Formula & Case & Theory & Remark & Result \\
\hline
AlMe2Cl adsorbed on fluorinated monoclinic HfO2(001), with 7.6 bridging F per nm² & molecularly adsorbed at 0.95 per nm² & rev-vdW-DF2//r2SCAN+rVV10 & not checked against measurements; one of several forms of this termination; counts from the monomer, though the vapour can be largely dimers; the surface is metastable, as it has a lower form & binding energy to the surface (negative if bound) -1.82 eV \\
Co interstitial inside the layer of free-standing monolayer 2H-MoSe$_{2}$ & - & dielectric-dependent range-separated hybrid r2SCAN & - & charge state with the lowest formation energy at midgap E$_{F}$ 0.00 e; upper end of the range of stable charges 1 e; lowest stable charge state -1 e \\
polar orthorhombic (Pca21) ZrO2 with Lu on 12.5% of the cation sites and compensating vacancies on 3.12% of the O sites & stress-free, one quasi-random Zr28Lu4O62 cell, uniform polarization reversal through the tetragonal structure & DFT-PBEsol & not checked against measurements & energy barrier to polarisation reversal, ΔE$_{b}$ 11.2 meV per formula unit; end-point energy difference of the switching path (final minus initial) at fixed dopant arrangement 1.5 meV per formula unit; ½ΔP on switching, c-axis component 38.0 μC cm⁻² \\
bixbyite Dy$_{2}$O$_{3}$ & Mo$_\text{Dy}$ center, lattice site of multiplicity 8 and Wyckoff letter a, bonded to 6 O, bond lengths averaging 2.28 Å & DD-RSH-CAM & less sure for a partly filled d or f shell; the host's gap may be too wide & (+3/+2) level relative to the valence band maximum 2.48 eV; (+3/+2) level's depth below the conduction band minimum 4.26 eV; (+2/+1) level relative to the valence band maximum 3.30 eV; (+2/+1) level's depth below the conduction band minimum 3.43 eV; (+1/0) level relative to the valence band maximum 4.04 eV; (+1/0) level's depth below the conduction band minimum 2.70 eV \\
reaction CNH2* → NH2* + C* on Ni/Si-terminated NiSi(010) (axes b < a < c) & - & optB88-vdW//rev-vdW-DF2 & not checked against measurements & reaction energy with each species adsorbed separately -0.37 eV \\
interstitial O in a non-crystalline In-Ga-Zn mixed oxide (In:Ga:Zn = 1:2:1 by moles of metal) & at a site where it rests at charge 0 as a peroxide ion, with O bonded to Ga at 1.97 Å, Zn at 2.06 Å, and O bonded to In at 2.15 Å, In at 2.16 Å, Fermi level at the conduction band minimum, against ½O2 & DD-PBE0 & a learned potential made the glass; not checked against measurements, and a related check on crystals missed; a single hole may be bound too weakly; one site in one model & formation energy at charge -1 0.15 eV \\
gaseous Nb(CH3)3Cl2 & p = 10 Pa, p(N$_{2}$) = 100 Pa & unimolecular rate theory on PBE0-D3(BJ) & the same calculation in ωB97M-V missed its lab check on main-group rates; faster routes may be missing & upper bound on the total one-step unimolecular decomposition rate constant, as log10(k/s⁻¹), at 100 °C -6.6; upper bound on the total one-step unimolecular decomposition rate constant, as log10(k/s⁻¹), at 200 °C -1.5; upper bound on the total one-step unimolecular decomposition rate constant, as log10(k/s⁻¹), at 300 °C 2.0; upper bound on the total one-step unimolecular decomposition rate constant, as log10(k/s⁻¹), at 400 °C 4.1; temperature for an upper-limit total one-step unimolecular decomposition rate of 0.01 s⁻¹ 190 °C \\
the aqueous equilibrium [Ge(OH)6]²⁻ + C4H6O6 ⇌ [Ge(C4H3O6)(OH)3]²⁻ + 3 H2O & ligand, in any protonation state: L-tartrate & DLPNO-CCSD(T)/CBS//B3LYP-D4 plus ωB97M-V/SMD solvation with no outer waters & not checked against measurements, and ωB97M-V/SMD's mean absolute error on binding constants is 8.1 log units & log K$_{eq}$ at 25 °C 32.4 \\
In$_{2}$O$_{3}$ in the amorphous phase & In atom (bonded to 6 O at 2.08 to 2.37 Å), quenched, defect-free, sample ID 1 & DFT-r2SCAN & such values missed their lab check, which had only other elements; a learned potential made the glass & C_Q(¹¹⁵In) -195 MHz; asymmetry parameter η of the electric field gradient tensor 0.74 \\
CsCl-type IrAl(110) with one N adatom per surface cell & surface area per cell: 101 Å² & PBEsol + Boltzmann transport & the same calculation in r2SCAN missed its lab check on pure metals; a wider cell would probably scatter more & non-specularity 1 − p of electron scattering (0 if specular) 0.315; resistivity size-effect coefficient per surface, Δρ × t, thick-film limit, average over current directions 12.85 μΩ cm nm; excess resistivity × film thickness per surface, thick-film limit, for current flow along [001] 5.30 μΩ cm nm; excess resistivity × film thickness per surface, thick-film limit, for current flow along [1-10] 20.18 μΩ cm nm; σ$_{diff}$ per defect 8.4 Å²; defect-induced increase in the resistivity-thickness product, scaled to a defect density of 1 nm⁻² 3.41 μΩ cm nm \\
O interstitial segregant at the (114)[1-10] symmetrical tilt grain boundary in C11b-type MoSi$_{2}$ & 0.81 nm² per solute atom & DFT-r2SCAN & not checked against measurements & segregation energy of the most favorable segregation site, with respect to an interstitial site in bulk MoSi$_{2}$ (negative for binding) -2.86 eV \\
SiO$_{2}$ glass & one Ne atom, diffusion bottleneck of a single cell, in an Si7O7 ring, centered 2.05 Å from the closest atom of the guest-free glass, closest contact d(Ne–O) = 2.49 Å & transition-state theory on r2SCAN+rVV10 & not checked against measurements; a learned potential made the glass; uncertain by an order of magnitude or more & log10 of that cell's dilute-gas permeability in mol/(m s Pa) at 25 °C -18.1; log10 of that cell's dilute-gas permeability in mol/(m s Pa) at 200 °C -16.5; log10 of that cell's dilute-gas permeability in mol/(m s Pa) at 400 °C -15.6; log10 of that cell's dilute-gas permeability in mol/(m s Pa) at 900 °C -14.7 \\
HfO$_{2}$ (polar orthorhombic, No. 29) doped with Lu and Ta on 6.25% and 6.25% of the cation sites respectively & fully relaxed Hf$_{28}$Lu$_{2}$Ta$_{2}$O$_{64}$ supercell, one special quasi-random structure & r2SCAN+rVV10 & - & ECN of Lu 6.8; average bond length of Lu 2.224 angstrom; ECN of Hf 6.8; average bond length of Hf 2.131 angstrom; ECN of Ta 6.6; average bond length of Ta 2.046 angstrom \\
conversion of [MoO$_{4}$]²⁻ and C$_{3}$H$_{6}$O$_{3}$ to [MoO$_{3}$(C$_{3}$H$_{4}$O$_{3}$)]²⁻ and H$_{2}$O in the aqueous phase & ligand, in any protonation state: L-lactate & r2SCAN-D4/SMD//B3LYP-D4 with 12 explicit outer waters & not checked against measurements, and ωB97M-V/SMD's mean absolute error on binding constants is 1.8 log units & log K$_{eq}$ at 25 °C 2.9 \\
dual cation-doped m-ZrO$_{2}$ (P21/c) with Y on 12.5% and Ge on 6.25% of cation sites and charge-compensating vacancies on 3.12% of O sites & fully relaxed Zr$_{26}$Y$_{4}$Ge$_{2}$O$_{62}$ supercell, one special quasi-random structure & DFT-HSE06 & not checked against measurements & smallest pseudocubic lattice constant 5.148 angstrom; intermediate-length cell edge in the pseudocubic setting 5.195 angstrom; longest edge of the pseudocubic cell 5.367 angstrom \\
amorphous multicomponent oxide with In, Ga and Zn cations in a mole ratio of 2:1:1 & O atom (bonded to 3 In and 1 Zn; 4.00 Å from the defect) at interstitial H (charge +1; as a hydroxyl; nearest metals Zn at 2.4 Å, Ga at 2.5 Å, In at 2.6 Å, In at 2.7 Å and In at 2.7 Å) & DFT-r2SCAN & such values missed their lab check; a learned potential made the glass & ¹⁷O quadrupole coupling constant (C_Q) 1.93 MHz; asymmetry parameter η of the electric field gradient tensor 0.87 \\
a-In-Ga-O (cation ratio In:Ga = 1:1) & In atom (bonded to 5 O; 3.76 Å from the defect) at an O vacancy holding two H (charge +2; as one H on metal and a hydroxyl; the missing O was bonded to 1 In and 2 Ga; nearest metals Ga at 1.8 Å, Ga at 1.9 Å, In at 2.4 Å, Ga at 3.4 Å and In at 3.8 Å) & DFT-r2SCAN & such values missed their lab check, which had only other elements; a learned potential made the glass & C_Q(¹¹⁵In) -274 MHz; asymmetry parameter η of the electric field gradient tensor 0.85 \\
polar orthorhombic (Pca21) ZrO2 with Mg on 3.12% of the cation sites and compensating vacancies on 1.56% of the O sites & (001) film at +1% biaxial strain, one quasi-random Zr31MgO63 cell, lowest unconstrained path found for polarization reversal in 32 formula units & HSE06 on r2SCAN+rVV10 geometries & not checked against measurements; the path passes a structure below both polar states; its saddle is one of uniform reversal & energy barrier to polarisation reversal, ΔE$_{b}$ 18.3 meV per formula unit \\
amorphous Si3N4 with 4.3 NH2 and 4.3 NH per nm² & reaction Mo(CO)6 → MoC6O6(NH2)* (in which the surface's Si-N bond parts, with what it took from the surface in brackets) at a full inhibitor layer of acetylacetone (enol) (bound by Hacac + NH2* → C5H7O2* + NH3; 3.4 per nm²), less one molecule per cell,, 1.16 nm² cell & HSE06-D3(BJ)//r2SCAN+rVV10 & not checked against measurements; its edge-sharing tetrahedra may be unusually reactive; one patch of a glass that a learned potential made; the slab has a lower form & final-state energy with products adsorbed, relative to reactants at infinite separation 0.23 eV \\
amorphous In-Ga oxide (In:Ga = 3:1) & random atom, defect-free & LAK ΔSCF on r2SCAN geometries & not checked against measurements; a learned potential made the glass & mean O 1s binding energy of 32 sites minus that of all O atoms in the defect-free film 0.12 eV; O 1s BE shift vs. the defect-free film's O mean (lowest of 32 sites) -0.74 eV; O 1s core-level shift (CLS) from the mean O 1s BE of the defect-free film, maximum across 32 sites 0.97 eV; O 1s binding energy shift scatter (1σ, 32 sites) 0.38 eV; ΔE$_{B}$(O 1s) averaged over the 8 sites with a first coordination shell of 2 In and 1 Ga, measured from the mean O value in the film without defects 0.27 eV; ΔE$_{B}$(O 1s) relative to the O average in the defect-free film (mean of the 6 sites coordinated to 3 In) -0.29 eV \\
amorphous phase of InGaZnO$_{4}$ (270 K/ps quench) & In atom (bonded to 6 O at 2.12 to 2.32 Å), quenched, defect-free, sample ID 2 & r2SCAN with semicore states & such values missed their lab check, which had only other elements; a learned potential made the glass & C_Q(¹¹⁵In) -163 MHz \\
slab model of the monoclinic HfO$_{2}$ (001) surface (P21/c, free-standing, 6 cation layers) & 2×1 cell, bare, doped with 2 La for Hf and 1 O vacancy per 53 Å² cell, dopants in the outermost cation layer & r2SCAN+rVV10 & not checked against measurements; includes a lasting rearrangement of the host & ⟨ECoN⟩ of La 4.55; average La bond length 2.355 angstrom; ⟨q$_{Bader}$⟩ of La 2.15 e; smallest lanthanum–lanthanum spacing 4.61 angstrom; shortest La–V_O distance 2.26 angstrom; average bond vector change in regions remote from the dopants 0.02 angstrom \\
an isolated pair of neutral F and Mg atoms & lowest electronic state found, head-on collision, by centre-of-mass energy & scalar-relativistic r2SCAN & not checked against measurements & distance of closest approach at 1 eV 1.285 angstrom; distance of closest approach at 3 eV 1.239 angstrom; distance of closest approach at 10 eV 1.133 angstrom; distance of closest approach at 30 eV 0.977 angstrom; distance of closest approach at 100 eV 0.716 angstrom; distance of closest approach at 300 eV 0.4916 angstrom \\
Ga$_{2}$O$_{3}$ in the amorphous phase & Ga atom (bonded to 4 O; 3.93 Å from the defect) at interstitial H (charge -1; as a hydroxyl; nearest metals Ga at 2.4 Å, Ga at 2.5 Å, Ga at 2.5 Å, Ga at 2.6 Å and Ga at 2.7 Å) & LAK on r2SCAN geometries & such values missed their lab check; a learned potential made the glass; metals trap two of the electrons, and in HSE06 such forms are almost never as stable as charge +1; includes a lasting rearrangement of the glass & ⁷¹Ga quadrupolar coupling constant C_Q 17.7 MHz \\